Task: estimate the HSE result for Au on Si's site in 3C-SiC (F-43m) (3C polytype, charge -1, spin 1, about C3v symmetry, nucleus: Si with 4 C at 1.83 to 1.89 Å, 3.16 Å from the atom with the most spin, mean of 3 alike) (remark: the ground state is unsure; the isotropic part lacks core polarization).
Answer: smallest-magnitude principal value of the ²⁹Si hyperfine tensor 8.32 MHz, middle principal silicon-29 HFC value by magnitude 8.47 MHz and ²⁹Si principal hyperfine coupling constant of largest magnitude 8.96 MHz